Within HSEsol, calcium ferrite-type MgAl2O4 is found to have a computed bandgap energy of 7.32 eV.

The (010) facet of intermetallic ThNi (Cmcm, no. 63) was studied in r²SCAN, where its surface energy σ equals 1.00 J m⁻².

Within r²SCAN, the palladium titanium oxide PdTi2O6 (P42/mnm, no. 136) is found to have a D_calc of 5.23 g/cc, an energy above the convex hull of competing phases of 31 meV atom⁻¹ and an energy of cohesion of 5.73 eV atom⁻¹.

Within r²SCAN, Ru3GeSi2 (Pmma, no. 51) is found to have a shear modulus μ of 104 GPa and a Young's modulus of 274 GPa.